DFT results

W in Im-3m, Fe on W's site at the 1/2⟨111⟩ screw dislocation, b = 1/2⟨111⟩, line direction ⟨111⟩, defect spacing of 8.2 Å along the line by DFT (PBEsol) → nearest-neighbor distance of Fe at the dislocation core 2.61 Å, Loewdin partial charge of the iron atom at the dislocation core 0.46 e, Hirshfeld μ(Fe), core site 1.92 Bohr magnetons, lowest-energy site to core center distance 1.5 Å, excess Voronoi cell volume at its preferred segregation site in the solute-free core 3.4 %
Mo in Im-3m, Fe on Mo's site at the 1/2⟨111⟩ screw dislocation, b = 1/2⟨111⟩, line direction ⟨111⟩, defect spacing of 8.1 Å along the line by DFT (PBEsol) → nearest-neighbor distance of Fe in the bulk 2.7 Å, net charge on the iron atom from Löwdin population analysis, in the bulk 0.50 e, Hirshfeld μ(Fe), bulk site 2.34 Bohr magnetons